Simulation summary

r²SCAN on r²SCAN+rVV10 geometries gives an N atom (bonded to H and 2 C, and to Si of the surface; donating an H bond to N) of intact adsorbed HNMe2 on a-Si3N4 with 4.3 NH2/nm² and 4.3 NH/nm² (0.86 nm⁻² coverage) (remark: one small patch, and a learned potential made the glass; the surface is metastable, as it has a lower form) a Bader charge on N in the ground state of -1.26 e, a final-state Bader charge of N, including the core-hole charge of -1.28 e and an adsorbate Bader electron gain in the core-hole state (overstates charge transfer) of 0.19.